Calculated properties

Formula & Symmetry & Case & Functional & Remark & Result \\
\hline
Ruddlesden–Popper Sr$_4$Ti$_3$O$_{10}$ & - & vanadium dopant on a Ti site & r2SCAN, against HSE06's band edges & - & donor level below the CBM 1.00 eV; acceptor charge transition level referenced to the VBM 2.83 eV; depth of the deepest CTL from the closest band edge 1.00 eV; defect PL peak position 1.50 eV; defect capture barrier E$_b$ (classical) 0.65 eV \\
Cd5ZnO6 & C2/m & interstitial Ge & a hydrogen-like model (on r2SCAN's band mass) & a hydrogen-like estimate & donor level below the CBM 0.00 eV; depth of the deepest CTL from the closest band edge 0.06 eV \\
MgZn7O8 & P3m1 & Au on Zn's site & r2SCAN, against HSE06's band edges & - & donor level below the CBM 1.94 eV; acceptor charge transition level referenced to the VBM 1.78 eV; depth of the deepest CTL from the closest band edge 1.04 eV \\
diamond-cubic Ge & Fd$\bar{3}$m & $\mathrm{Cu_{i}}$ & a hydrogen-like model (on r2SCAN's band mass) & a hydrogen-like estimate & donor level below the CBM 0.01 eV; depth of the deepest CTL from the closest band edge 0.01 eV \\
Zn2TaN3 & Cmc21 & interstitial S & r2SCAN, against HSE06's band edges & - & donor level below the CBM 2.23 eV; acceptor charge transition level referenced to the VBM 2.76 eV; depth of the deepest CTL from the closest band edge 1.27 eV \\
Sr$_2$Al$_2$O$_5$ (strontium aluminum oxide) & Ima2 & $\mathrm{Be_{Al}}$ & r2SCAN, against HSE06's band edges & - & donor level below the CBM 4.39 eV \\
Zn$_2$SnSiN$_4$ & Pmn2$_1$ & $\mathrm{Fe_{Sn}}$ & r2SCAN, against HSE06's band edges & - & donor level below the CBM 1.97 eV; acceptor charge transition level referenced to the VBM 1.06 eV; depth of the deepest CTL from the closest band edge 1.06 eV \\
ZrMoO$_5$ (zirconium molybdenum oxide) & C2/c & $\mathrm{C_{i}}$ & r2SCAN, against HSE06's band edges & - & donor level below the CBM 0.28 eV; depth of the deepest CTL from the closest band edge 0.97 eV \\
GaGeO$_3$ & P$\bar{3}$1m & vanadium dopant on a Ga site & r2SCAN, against HSE06's band edges & - & donor level below the CBM 2.09 eV; depth of the deepest CTL from the closest band edge 1.83 eV; defect PL peak position 1.39 eV; defect capture barrier E$_b$ (classical) 0.68 eV \\
Ba$_4$Ti$_3$O$_{10}$ (barium titanium oxide) & Fmm2 & $\mathrm{Li_{i}}$ & r2SCAN, against HSE06's band edges & with a trapped carrier that spread in a larger cell & donor level below the CBM 0.40 eV; depth of the deepest CTL from the closest band edge 0.40 eV \\
Rh2O3(II)-type Al$_2$O$_3$ & - & vanadium dopant on an Al site & r2SCAN, against HSE06's band edges & - & donor level below the CBM 4.46 eV; acceptor charge transition level referenced to the VBM 4.96 eV; depth of the deepest CTL from the closest band edge 3.03 eV \\
scheelite-type YVO$_4$ & - & $\mathrm{Ir_{V}}$ & r2SCAN, against HSE06's band edges & - & donor level below the CBM 2.29 eV; acceptor charge transition level referenced to the VBM 3.17 eV; depth of the deepest CTL from the closest band edge 2.11 eV \\
Bi4O4Se3 & Amm2 & Sc on Bi's site & r2SCAN, against HSE06's band edges & - & donor level below the CBM 1.20 eV; acceptor charge transition level referenced to the VBM 0.76 eV; depth of the deepest CTL from the closest band edge 0.47 eV; defect PL peak position 0.24 eV; defect capture barrier E$_b$ (classical) 0.02 eV \\
ordered Ge$_{0.25}$Si$_{0.75}$O$_2$ & P3$_2$21 & $\mathrm{C_{i}}$ & r2SCAN, against HSE06's band edges & - & donor level below the CBM 4.54 eV; acceptor charge transition level referenced to the VBM 4.99 eV; depth of the deepest CTL from the closest band edge 2.43 eV \\
CaGeO$_3$ wollastonite & P$\bar{1}$ & $\mathrm{Mn_{Ge}}$ & r2SCAN, against HSE06's band edges & - & donor level below the CBM 2.86 eV; acceptor charge transition level referenced to the VBM 3.52 eV; depth of the deepest CTL from the closest band edge 2.56 eV \\
δ′-SrSiO3 & P21/c & Co on Si's site & r2SCAN, against HSE06's band edges & - & donor level below the CBM 5.71 eV; acceptor charge transition level referenced to the VBM 2.40 eV; depth of the deepest CTL from the closest band edge 2.40 eV \\
HgCd4S5 & R3m & Li on Cd's site & r2SCAN, against HSE06's band edges & - & donor level below the CBM 1.20 eV; acceptor charge transition level referenced to the VBM 0.31 eV; depth of the deepest CTL from the closest band edge 0.31 eV \\
MgHg$_2$CdSe$_4$ (magnesium mercury cadmium selenide) & I$\bar{4}$2m & $\mathrm{Li_{i}}$ & a hydrogen-like model (on r2SCAN+rVV10's band mass) & a hydrogen-like estimate & donor level below the CBM 0.01 eV; depth of the deepest CTL from the closest band edge 0.01 eV \\
alacranite (As$_8$S$_9$) & - & $\mathrm{Li_{i}}$ & r2SCAN+rVV10, against HSE06's band edges & - & donor level below the CBM 0.45 eV; acceptor charge transition level referenced to the VBM 2.08 eV; depth of the deepest CTL from the closest band edge 0.45 eV \\
ordered Sb$_2$Se$_{2.625}$S$_{0.375}$ & P$\bar{1}$ & $\mathrm{Cu_{i}}$ & r2SCAN+rVV10, against HSE06's band edges & - & donor level below the CBM 0.34 eV; acceptor charge transition level referenced to the VBM 1.14 eV; depth of the deepest CTL from the closest band edge 0.34 eV \\
GaAl7O12 & R-3 & interstitial Cu & r2SCAN, against HSE06's band edges & - & donor level below the CBM 0.98 eV; depth of the deepest CTL from the closest band edge 2.96 eV; acceptor charge transition level referenced to the VBM 6.49 eV \\
Sb$_2$SiTe$_4$ & R$\bar{3}$m & $\mathrm{Au_{i}}$ & a hydrogen-like model (on r2SCAN+rVV10's band mass) & a hydrogen-like estimate & donor level below the CBM 0.00 eV; depth of the deepest CTL from the closest band edge 0.00 eV \\
Na3LiHf2S6 & C2/m & Sc on Hf's site & r2SCAN, against HSE06's band edges & - & donor level below the CBM 2.37 eV; acceptor charge transition level referenced to the VBM 0.61 eV; depth of the deepest CTL from the closest band edge 0.61 eV \\
SiB3 & Imma & interstitial As & r2SCAN, against HSE06's band edges & - & donor level below the CBM 0.53 eV; acceptor charge transition level referenced to the VBM 1.65 eV; depth of the deepest CTL from the closest band edge 1.07 eV \\